Computed values

Q: What does MACE-MPA-0 (machine-learned potential) give for AgIn₃P₂Se₂ (#115)?
A: The bulk modulus B is 51 GPa.